DFT results

| Crystal | Space group | System | Method | Remark | Result |
|---|---|---|---|---|---|
| NaGaTe2 | #122 | - | HSE06 | - | calculated bandgap 2.25 eV |
| bismuth tellurochloride (BiTeCl) | P6$_{3}$mc | point defect $\mathrm{Bi_{Te}}^{×}$, biaxial ε$_{∥}$ = -1%, (0001) plane in the ordered lattice's basis, cell size 24 atoms | PBE+D3(BJ) | - | average nearest-neighbor outward relaxation at the defect site -0.028 Å; largest displacement of a host atom 0.068 Å |
| Pt$_{3}$TeSe$_{5}$ | P3m1 | point defect $\mathrm{Sb_{Se}}$ (site 2 of 5), 1 out of 20 | r2SCAN+rVV10 | - | density of states within about 0.4 eV of the Fermi energy 0.269 states/eV per atom |
| Ga2Ge2O7 | C2/c | - | PBE | - | shortest interatomic contact 1.733 Å |
| TaNbC$_{2}$ | R$\bar{3}$m | point defect $\mathrm{W_{Ta}}$, 1 out of 8 | PBEsol | - | density of states within about 0.4 eV of the Fermi energy 0.340 states/eV per atom |
| Sc$_{3}$InAl$_{2}$Sb$_{6}$ | P4mm | point defect $\mathrm{V_{Al}}^{×}$ (site 1 of 2), 48-atom supercell, elemental reference states | LDA | doubtful: it includes the strain energy of another functional's geometry | energy of formation 0.60 eV |
| Si$_{3}$GeO$_{8}$ | C2 | - | PBE+D3 | - | calculated bandgap 4.67 eV |
| Zn$_{3}$CdTeSe$_{2}$S | Cm | - | PET-OMAD-S (machine-learned potential) | - | volume 24.3 Å3/atom |
| Li$_{8}$S$_{3}$O | Pm$\bar{3}$m | - | PBE | - | maximum phonon frequency at Γ (simulation cell) 562.9 cm-1 |
| delafossite copper indium oxide(11$\bar{2}$0) surface | R$\bar{3}$m | 9.9 Å thick | revPBE | - | ionisation energy 4.27 eV |
| NaZnAs | P4/nmm | point defect $\mathrm{O_{i}}^{×}$, 24-atom supercell, elemental reference states | rSCAN | doubtful: it includes the strain energy of another functional's geometry | energy of formation -1.66 eV |
| monoclinic LuNbS6 | Pm, #6 | isolated sheet, 1L | vdW-DF-cx | - | work function φ 5.94 eV |